{"compound": "unsupported 6-cation-layer slab model of the brookite TiO2 (001) surface", "system": "orientation given for a 9.2 × 5.4 × 5.1 Å bulk cell, each surface carrying 5 adsorbed H2O per 50 Å²", "method": "r2SCAN+rVV10", "remark": "not checked against measurements; some molecules are loosely bound and turn easily; sensitive to the arrangement of H", "interlayer spacing between cation layers 1 and 2 (numbered from the surface with the higher vacuum level) [Å]": 2.551, "interlayer spacing between cation layers 2 and 3 (numbered from the surface with the higher vacuum level) [Å]": 2.562, "interlayer spacing between cation layers 3 and 4 (numbered from the surface with the higher vacuum level) [Å]": 2.555, "interlayer spacing between cation layers 4 and 5 (numbered from the surface with the higher vacuum level) [Å]": 2.574, "interlayer spacing between cation layers 5 and 6 (numbered from the surface with the higher vacuum level) [Å]": 2.547}
{"compound": "m-ZrO2 (111) slab in vacuum (P21/c, 5 cation layers)", "system": "biaxially strained by +3%, no adsorbates", "method": "r2SCAN+rVV10", "remark": "not checked against measurements", "interlayer spacing between cation layers 1 and 2 (numbered from the surface, averaged over both faces) [Å]": 2.759, "interlayer spacing between cation layers 2 and 3 (numbered from the surface, averaged over both faces) [Å]": 2.771}
{"compound": "a free-standing (001) film of 6 cation layers cut from θ (C2/m) Al2O3", "system": "indexed on a 11.8 × 2.9 × 5.6 Å cell, bare", "method": "r2SCAN+rVV10", "remark": "not checked against measurements; it may have no barrier to the lower form; only metastable", "interlayer spacing between cation layers 1 and 2 (numbered from the surface, averaged over both faces) [Å]": 2.798, "interlayer spacing between cation layers 2 and 3 (numbered from the surface, averaged over both faces) [Å]": 2.831, "interlayer spacing between cation layers 3 and 4 (numbered from the surface, averaged over both faces) [Å]": 2.620}
{"compound": "a free-standing (101) film of 5 cation layers cut from tetragonal (P42/nmc) Hf0.5Zr0.5O2", "system": "indexed on a 3.6 × 3.6 × 5.2 Å cell, Hf and Zr in alternate planes, with 3 NH3 taken up on each face per 45 Å² cell", "method": "r2SCAN+rVV10", "remark": "not checked against measurements; it may have no barrier to the lower form; some molecules are loosely bound and turn easily; sensitive to the arrangement of H; only metastable", "interlayer spacing between cation layers 1 and 2 (numbered from the surface with the higher vacuum level) [Å]": 2.962, "interlayer spacing between cation layers 2 and 3 (numbered from the surface with the higher vacuum level) [Å]": 2.955, "interlayer spacing between cation layers 3 and 4 (numbered from the surface with the higher vacuum level) [Å]": 2.972, "interlayer spacing between cation layers 4 and 5 (numbered from the surface with the higher vacuum level) [Å]": 2.978}
{"compound": "isolated slab with 12 metal-atom layers built from bulk antipolar Pbca HfO2 in the (100) orientation", "system": "Miller indices referred to a 10.0 × 5.2 × 5.0 Å cell, clean surface", "method": "r2SCAN+rVV10", "remark": "not checked against measurements", "interlayer spacing between cation layers 1 and 2 (numbered from the surface, averaged over both faces) [Å]": 2.247, "interlayer spacing between cation layers 2 and 3 (numbered from the surface, averaged over both faces) [Å]": 2.692, "interlayer spacing between cation layers 3 and 4 (numbered from the surface, averaged over both faces) [Å]": 2.296, "interlayer spacing between cation layers 4 and 5 (numbered from the surface, averaged over both faces) [Å]": 2.688, "interlayer spacing between cation layers 5 and 6 (numbered from the surface, averaged over both faces) [Å]": 2.298, "interlayer spacing between cation layers 6 and 7 (numbered from the surface, averaged over both faces) [Å]": 2.688}
{"compound": "a free-standing (100) film of 6 cation layers cut from rutile (P42/mnm) SnO2", "system": "2×1 cell, with 2 × (O replaced by NH) on each face per 30 Å² cell", "method": "r2SCAN+rVV10", "remark": "not checked against measurements; sensitive to the arrangement of H", "interlayer spacing between cation layers 1 and 2 (numbered from the surface with the higher vacuum level) [Å]": 2.410, "interlayer spacing between cation layers 2 and 3 (numbered from the surface with the higher vacuum level) [Å]": 2.379, "interlayer spacing between cation layers 3 and 4 (numbered from the surface with the higher vacuum level) [Å]": 2.379, "interlayer spacing between cation layers 4 and 5 (numbered from the surface with the higher vacuum level) [Å]": 2.381, "interlayer spacing between cation layers 5 and 6 (numbered from the surface with the higher vacuum level) [Å]": 2.322}